Relaxed structures from a DFT study of Mg on Al's site at the As core of the 90° Shockley partial in AlAs (F-43m)

They can include metastable forms and reference structures, such as a clean host or a free molecule. Learned potentials proposed many of the starting structures, and made any amorphous part.

The defect in the dipole's cell (Al287As288Mg, charge -1), relaxed in r2SCAN:
576
Lattice="19.6482 -19.728 0.0167 22.0094 19.728 -0.0284 0 0 16.0645" pbc="T T T"
Al 22.726 -16.024 0.012
Al 17.995 -12.743 0.009
As 10.989 -10.254 0.023
As 17.975 -10.275 0.006
Al 20.299 -9.453 0.005
As 20.343 -6.99 0.005
As 27.237 -6.998 0.002
Al 22.664 -6.161 0.001
Al 29.548 -6.204 0.023
Al 8.612 -6.118 0.017
As 36.289 -3.824 0.006
As 8.519 -3.663 0.018
As 22.801 -3.697 -0.002
As 29.63 -3.738 0.019
Al 3.814 -2.86 0.011
Al 18.216 -2.871 -0.001
Al 1.098 0.416 0.014
Al 7.93 0.405 0.038
As 35.434 2.802 -0.01
As 21.198 2.873 -0.006
Al 23.528 3.713 -0.009
Al 16.688 3.753 -0.002
As 16.755 6.194 0.007
As 23.638 6.172 -0.002
Al 19.052 6.997 0.001
Al 25.968 6.991 0.003
Al 32.983 6.983 0.002
As 12.154 9.417 -0.01
As 19.069 9.447 0.008
As 26.001 9.457 0.001
Al 14.457 10.212 0.027
Al 21.368 10.281 -0.003
Al 28.326 10.292 0.012
As 21.325 12.74 -0.006
As 28.299 12.756 -0.005
Al 16.726 13.466 0.005
Al 23.631 13.569 -0.01
As 23.514 16.027 -0.022
Al 18.885 16.824 -0.016
As 3.437 -0.414 0.072
Al 30.628 3.685 0.073
As 30.636 6.164 0.052
As 14.432 12.654 0.073
Al 13.977 0.613 0.25
Al 31.955 -2.999 0.267
As 32.523 -0.63 0.873
Al 11.651 0.605 1.359
As 34.823 -0.648 1.794
As 12.261 -3.573 1.857
As 28.865 -0.467 1.935
Al 24.382 0.427 1.926
As 10.967 2.93 1.92
As 16.962 -16.848 2.008
Al 19.277 -16.019 2.015
As 19.168 -13.56 2.015
As 26.062 -13.525 1.99
Al 14.469 -12.767 2.016
Al 21.48 -12.738 2.013
As 14.474 -10.281 2.012
As 21.451 -10.278 2.01
As 28.336 -10.279 1.997
Al 16.811 -9.451 2.015
Al 30.652 -9.527 2.01
Al 9.829 -9.391 2.035
Al 23.758 -9.448 2.01
As 30.647 -7.094 2.016
As 16.858 -6.98 2.019
As 23.793 -6.991 2.008
As 9.843 -6.898 2.024
Al 19.196 -6.162 2.013
Al 26.104 -6.182 2.005
Al 12.194 -6.057 1.952
As 5.032 -3.664 2.027
As 19.336 -3.699 2.017
As 26.206 -3.72 1.998
Al 35.168 -3.076 2.038
Al 21.677 -2.861 2.001
Al 28.515 -2.925 2.011
Al 14.705 -2.817 1.985
As 22.029 -0.411 1.984
Al 17.548 0.406 2.03
Al 39.323 0.427 1.976
As 4.223 2.871 1.999
As 17.769 2.866 2.006
As 24.696 2.879 1.99
Al 34.179 3.569 2.012
Al 20.071 3.701 2.006
Al 27.064 3.682 1.995
Al 6.486 3.756 1.962
Al 13.233 3.792 1.97
As 34.142 6.077 1.998
As 13.295 6.227 2.005
As 20.18 6.16 2.009
As 27.14 6.155 2.009
Al 8.712 7.009 1.956
Al 15.604 6.982 2.015
Al 22.488 6.998 2.007
As 15.613 9.424 2.033
As 22.523 9.461 2.008
As 29.51 9.472 2.027
Al 17.91 10.242 2.019
Al 24.839 10.292 2.007
As 17.873 12.692 2.024
As 24.811 12.757 2.001
Al 20.158 13.543 2.005
Al 27.131 13.601 2.005
As 20.043 16.001 1.993
Al 22.326 16.849 1.986
As 21.995 19.303 1.989
Al 32.946 -6.332 2.133
Al 7.358 -2.787 2.059
As 15.273 -0.422 2.062
Al 4.643 0.426 2.054
As 31.745 2.789 2.138
Al 29.479 6.99 2.057
As 7.025 -0.339 2.179
As 32.911 -3.91 2.285
Al 31.099 0.399 2.519
As 11.796 -0.387 3.675
Al 11.204 -2.758 3.928
As 38.13 -0.43 3.933
Al 27.709 0.416 3.888
Al 35.752 0.401 3.897
Al 9.863 3.783 3.949
As 20.435 -16.851 4.022
Al 22.737 -16.024 4.026
As 15.671 -13.57 4.021
As 22.626 -13.567 4.021
Al 17.998 -12.743 4.021
Al 24.925 -12.742 4.014
As 10.991 -10.274 4.034
As 17.978 -10.28 4.019
As 24.885 -10.29 4.015
Al 20.301 -9.457 4.018
Al 27.189 -9.494 4.008
Al 13.315 -9.402 4.012
As 27.189 -7.054 4.014
As 20.345 -6.996 4.016
As 13.339 -6.91 3.992
Al 29.506 -6.337 4.022
Al 22.662 -6.163 4.013
Al 15.699 -6.124 4.025
Al 8.685 -6.001 4.035
As 29.496 -3.916 4.007
As 15.805 -3.657 4.034
As 22.792 -3.704 4.008
As 8.716 -3.485 4.038
Al 3.794 -2.868 4.025
Al 18.189 -2.855 4.021
Al 25.112 -2.878 4.002
As 3.446 -0.417 4.018
As 25.405 -0.421 3.972
Al 1.125 0.423 4.001
Al 14.093 0.39 4.037
Al 20.922 0.418 4.022
As 28.212 2.843 4.029
As 35.444 2.848 4.004
As 14.323 2.861 3.963
As 21.21 2.872 4.01
As 7.561 3.015 3.997
Al 16.622 3.682 4.005
Al 23.539 3.71 4
Al 37.784 3.693 3.985
As 16.722 6.141 4.02
As 9.856 6.228 3.959
As 23.649 6.175 4.01
Al 12.154 7.012 4.008
Al 19.025 6.965 4.016
Al 25.977 7.004 4.012
Al 32.989 6.96 4.014
As 12.15 9.448 4.018
As 19.056 9.42 4.022
As 26.023 9.478 4.012
Al 21.356 10.266 4.016
Al 28.351 10.335 4.024
As 21.318 12.725 4.012
As 28.36 12.821 4.009
Al 16.729 13.482 4.043
Al 23.622 13.56 4.007
As 23.501 16.017 3.996
Al 18.888 16.844 3.994
As 36.299 -3.794 4.068
As 18.58 -0.413 4.077
Al 30.624 3.633 4.14
As 30.643 6.119 4.08
Al 14.468 10.193 4.053
As 14.456 12.623 4.103
Al 31.711 -3.046 4.267
Al 8.046 0.617 4.27
As 31.175 -0.63 4.835
Al 10.368 0.603 5.38
As 28.86 -0.62 5.784
As 34.81 -0.487 5.937
Al 39.305 0.417 5.943
As 10.977 2.936 5.936
As 16.951 -16.855 6.026
Al 19.272 -16.027 6.031
As 19.161 -13.566 6.032
As 26.061 -13.523 6.037
Al 14.508 -12.725 6.03
Al 21.475 -12.746 6.03
As 14.49 -10.253 6.018
As 21.442 -10.286 6.029
As 28.338 -10.277 6.018
Al 23.749 -9.46 6.021
Al 30.649 -9.505 6.044
Al 9.829 -9.4 6.041
Al 16.825 -9.442 6.026
As 16.869 -6.979 6.02
As 23.775 -7.006 6.024
As 9.842 -6.907 6.038
Al 19.205 -6.163 6.023
Al 26.086 -6.215 6.024
Al 12.191 -6.06 6.021
As 26.159 -3.764 6.021
As 5.009 -3.692 6.024
As 19.343 -3.705 6.018
As 12.251 -3.572 6.022
Al 28.469 -3.042 6.008
Al 35.128 -2.952 6.045
Al 21.681 -2.868 6.018
Al 7.324 -2.803 6.029
As 22.036 -0.42 6.022
Al 24.352 0.44 5.997
As 4.213 2.878 6.024
As 17.744 2.861 6.019
As 24.678 2.889 6.016
Al 13.266 3.723 5.98
Al 20.06 3.688 6.013
Al 27.033 3.707 6.013
Al 34.273 3.69 6.049
Al 6.486 3.756 6.03
As 20.173 6.15 6.022
As 13.29 6.175 6.002
As 27.131 6.173 6.025
As 34.192 6.159 6.024
Al 8.715 7.005 5.979
Al 15.594 6.962 6.033
Al 22.483 6.987 6.017
As 22.519 9.449 6.021
As 29.508 9.473 6.034
Al 17.911 10.227 6.032
Al 24.835 10.28 6.018
As 17.883 12.675 6.037
As 24.802 12.742 6.012
Al 20.162 13.548 6.02
Al 27.119 13.582 6.01
As 20.045 16.011 6.005
Al 22.331 16.857 6.003
As 22.01 19.315 5.978
As 30.643 -7.066 6.054
Al 32.946 -6.304 6.114
Al 14.666 -2.796 6.061
As 6.752 -0.405 6.102
Al 4.479 0.417 6.063
Al 17.379 0.414 6.071
Al 29.474 6.992 6.063
As 15.612 9.406 6.058
As 32.91 -3.864 6.201
As 14.993 -0.35 6.185
As 31.94 2.834 6.169
Al 32.595 0.451 6.502
As 10.223 -0.403 7.679
Al 10.84 -2.782 7.935
As 25.545 -0.416 7.948
Al 27.924 0.424 7.908
Al 35.955 0.389 7.904
As 20.428 -16.853 8.042
Al 22.728 -16.023 8.045
As 15.674 -13.56 8.043
As 22.629 -13.561 8.039
Al 18.001 -12.737 8.043
Al 24.92 -12.7 8.031
As 17.976 -10.272 8.039
As 24.897 -10.251 8.031
Al 20.3 -9.452 8.037
Al 27.209 -9.456 8.026
Al 13.324 -9.428 8.032
As 13.368 -6.953 8.008
As 20.341 -6.989 8.037
As 27.232 -7.002 8.034
Al 22.661 -6.162 8.034
Al 8.612 -6.118 8.048
Al 15.719 -6.149 8.031
As 36.279 -3.803 8.033
As 8.52 -3.663 8.049
As 15.854 -3.693 8.027
As 22.794 -3.698 8.031
Al 3.817 -2.858 8.043
Al 18.215 -2.872 8.031
Al 25.117 -2.865 8.023
As 18.583 -0.43 8.024
As 38.265 -0.438 7.978
Al 1.107 0.419 8.046
Al 20.901 0.42 8.011
As 35.466 2.827 8.046
As 7.625 2.88 8.01
As 21.196 2.872 8.025
As 28.238 2.865 7.999
As 14.403 3.011 8.015
Al 23.524 3.713 8.022
Al 37.79 3.703 8.021
Al 9.881 3.766 7.951
Al 16.688 3.751 8.031
As 9.853 6.209 7.982
As 16.755 6.192 8.042
As 23.634 6.173 8.029
Al 12.16 6.979 8.011
Al 19.052 6.993 8.033
Al 25.963 6.993 8.033
Al 32.986 6.97 8.038
As 12.155 9.418 8.022
As 19.072 9.443 8.041
As 25.999 9.458 8.031
Al 21.369 10.279 8.03
Al 28.323 10.295 8.038
As 21.329 12.738 8.027
As 28.298 12.759 8.024
Al 16.722 13.477 8.034
Al 23.633 13.568 8.022
As 23.518 16.027 8.01
Al 18.885 16.825 8.015
As 10.988 -10.265 8.054
Al 29.543 -6.215 8.057
As 29.609 -3.748 8.053
As 3.443 -0.413 8.103
Al 7.931 0.406 8.07
Al 30.636 3.635 8.131
As 30.646 6.123 8.066
Al 14.458 10.212 8.063
As 14.431 12.657 8.111
Al 31.928 -3.018 8.27
Al 13.978 0.612 8.282
As 32.478 -0.61 8.783
Al 11.652 0.606 9.391
As 34.778 -0.619 9.804
As 12.262 -3.572 9.889
As 16.968 -16.845 10.049
As 19.17 -13.558 10.048
As 26.063 -13.525 10.022
Al 21.481 -12.738 10.046
As 14.474 -10.28 10.046
As 21.451 -10.278 10.043
As 28.337 -10.278 10.029
Al 16.811 -9.45 10.049
Al 30.653 -9.526 10.042
Al 23.758 -9.449 10.043
As 30.645 -7.094 10.049
As 23.791 -6.992 10.04
Al 19.196 -6.162 10.047
Al 26.101 -6.184 10.039
Al 12.195 -6.056 9.984
As 26.199 -3.723 10.031
Al 21.675 -2.862 10.037
Al 14.706 -2.817 10.017
As 28.834 -0.471 9.954
As 22.021 -0.412 10.017
Al 24.37 0.429 9.965
Al 39.33 0.43 9.998
As 4.223 2.871 10.032
As 10.967 2.931 9.952
As 17.769 2.865 10.039
As 24.691 2.88 10.019
Al 20.072 3.7 10.04
Al 27.057 3.687 10.03
Al 6.486 3.756 9.995
Al 13.234 3.792 10.002
As 34.143 6.077 10.038
As 13.295 6.228 10.038
As 20.181 6.158 10.042
As 27.138 6.159 10.034
Al 8.713 7.01 9.989
Al 15.603 6.984 10.048
Al 22.489 6.997 10.04
As 22.524 9.46 10.041
As 29.51 9.474 10.043
Al 17.91 10.242 10.047
Al 24.84 10.292 10.039
As 17.874 12.692 10.047
As 24.812 12.757 10.034
Al 20.159 13.543 10.035
Al 27.132 13.601 10.036
As 20.044 16.001 10.02
Al 22.328 16.848 10.015
As 21.999 19.303 10.013
Al 19.281 -16.017 10.052
Al 14.47 -12.766 10.054
Al 9.829 -9.389 10.064
As 16.857 -6.98 10.052
As 9.843 -6.897 10.053
As 5.033 -3.664 10.059
As 19.334 -3.699 10.05
Al 35.149 -3.053 10.059
Al 28.507 -2.93 10.054
Al 7.359 -2.787 10.092
As 15.273 -0.423 10.095
Al 4.645 0.426 10.088
Al 17.549 0.405 10.064
Al 34.179 3.571 10.062
Al 29.478 6.993 10.066
As 15.612 9.427 10.068
Al 32.936 -6.308 10.161
As 7.026 -0.339 10.211
As 31.745 2.783 10.185
As 32.89 -3.876 10.307
Al 31.064 0.393 10.519
As 11.795 -0.386 11.707
As 38.138 -0.43 11.939
Al 27.709 0.42 11.923
Al 24.925 -12.744 12.047
As 24.883 -10.292 12.048
Al 27.187 -9.496 12.041
Al 13.317 -9.396 12.046
As 27.186 -7.057 12.047
As 20.346 -6.996 12.049
As 13.34 -6.905 12.025
Al 22.663 -6.163 12.047
As 29.5 -3.926 12.04
As 22.794 -3.703 12.042
Al 25.114 -2.875 12.038
Al 11.204 -2.758 11.96
As 3.444 -0.418 12.049
As 25.403 -0.418 12.002
Al 1.122 0.421 12.032
Al 35.752 0.389 11.966
As 14.324 2.862 11.996
As 21.211 2.872 12.043
As 7.562 3.015 12.029
Al 16.623 3.682 12.038
Al 23.54 3.709 12.034
Al 37.769 3.689 12.024
Al 9.864 3.784 11.981
As 9.856 6.229 11.992
As 23.651 6.175 12.042
Al 12.154 7.013 12.041
Al 19.026 6.966 12.048
Al 25.98 7.005 12.044
Al 32.985 6.974 12.048
As 26.024 9.479 12.043
Al 21.356 10.266 12.048
As 21.317 12.726 12.044
As 28.361 12.819 12.039
Al 23.621 13.559 12.039
As 23.5 16.017 12.027
Al 18.883 16.844 12.018
As 20.436 -16.853 12.057
Al 22.738 -16.025 12.06
As 15.671 -13.572 12.056
As 22.626 -13.568 12.054
Al 17.997 -12.745 12.054
As 10.991 -10.262 12.064
As 17.978 -10.28 12.052
Al 20.301 -9.458 12.05
Al 29.503 -6.339 12.057
Al 15.701 -6.122 12.058
Al 8.686 -6 12.066
As 36.297 -3.802 12.073
As 15.806 -3.655 12.068
As 8.716 -3.485 12.071
Al 3.793 -2.869 12.058
Al 18.19 -2.854 12.055
As 18.582 -0.413 12.112
Al 14.093 0.39 12.07
Al 20.923 0.419 12.059
As 35.431 2.842 12.055
As 28.208 2.852 12.053
As 16.723 6.141 12.053
As 30.63 6.162 12.088
As 12.149 9.449 12.051
As 19.057 9.421 12.052
Al 14.463 10.208 12.083
Al 28.353 10.333 12.051
As 14.446 12.641 12.131
Al 16.726 13.481 12.061
Al 30.609 3.689 12.169
Al 31.7 -3.006 12.302
Al 8.046 0.616 12.303
As 31.219 -0.606 12.805
Al 10.367 0.604 13.414
As 28.898 -0.62 13.783
Al 28.483 -3.03 14.035
As 34.854 -0.559 13.962
Al 24.365 0.438 14.035
Al 39.295 0.408 13.972
As 10.978 2.936 13.968
As 24.68 2.889 14.049
Al 13.266 3.723 14.013
Al 20.062 3.69 14.047
Al 27.035 3.707 14.044
As 13.29 6.175 14.034
Al 8.715 7.006 14.012
Al 22.486 6.987 14.05
As 24.802 12.741 14.045
Al 20.158 13.549 14.049
Al 27.12 13.578 14.042
As 20.04 16.011 14.033
Al 22.326 16.856 14.033
As 22.006 19.314 14.008
As 16.945 -16.862 14.058
Al 19.265 -16.031 14.064
As 19.159 -13.57 14.064
As 26.061 -13.524 14.069
Al 14.509 -12.715 14.062
Al 21.473 -12.748 14.063
As 21.442 -10.287 14.061
As 28.339 -10.277 14.05
As 14.494 -10.244 14.05
Al 23.75 -9.459 14.054
Al 30.649 -9.502 14.077
Al 9.83 -9.394 14.074
Al 16.828 -9.438 14.058
As 30.645 -7.065 14.087
As 16.873 -6.976 14.053
As 23.778 -7.005 14.057
As 9.842 -6.901 14.07
Al 32.942 -6.277 14.149
Al 19.207 -6.161 14.056
Al 26.089 -6.212 14.057
Al 12.192 -6.057 14.054
As 26.171 -3.761 14.054
As 5.008 -3.695 14.057
As 19.346 -3.703 14.052
As 12.252 -3.569 14.054
Al 35.159 -2.967 14.07
Al 21.684 -2.866 14.052
Al 7.322 -2.804 14.062
Al 14.667 -2.794 14.094
As 6.75 -0.406 14.135
As 22.045 -0.419 14.058
Al 4.475 0.416 14.096
Al 17.38 0.415 14.104
As 4.213 2.877 14.057
As 17.745 2.862 14.051
Al 34.211 3.713 14.075
Al 6.486 3.755 14.063
As 20.174 6.152 14.054
As 27.133 6.174 14.058
As 34.197 6.183 14.055
Al 15.593 6.965 14.062
Al 29.474 7.005 14.093
As 15.61 9.411 14.085
As 22.52 9.45 14.053
As 29.507 9.483 14.066
Al 17.91 10.229 14.061
Al 24.837 10.279 14.051
As 17.88 12.676 14.062
As 32.915 -3.841 14.235
As 14.994 -0.348 14.217
As 31.864 2.963 14.163
Mg 32.614 0.551 14.611
As 10.222 -0.403 15.712
Al 35.951 0.349 15.908
Al 27.973 0.419 15.92
As 13.369 -6.949 16.04
Al 10.839 -2.782 15.968
As 25.576 -0.414 15.982
As 38.275 -0.441 16.021
Al 20.905 0.421 16.044
As 7.626 2.879 16.043
As 28.242 2.868 16.031
As 14.403 3.012 16.047
Al 37.762 3.688 16.044
Al 9.881 3.766 15.983
As 9.852 6.209 16.015
Al 12.159 6.979 16.043
As 20.427 -16.855 16.073
As 15.668 -13.57 16.072
As 22.629 -13.561 16.071
Al 24.919 -12.7 16.063
As 24.898 -10.25 16.064
Al 27.211 -9.453 16.057
Al 13.325 -9.423 16.064
Al 15.72 -6.147 16.063
As 15.855 -3.691 16.059
Al 25.126 -2.86 16.052
As 18.586 -0.429 16.057
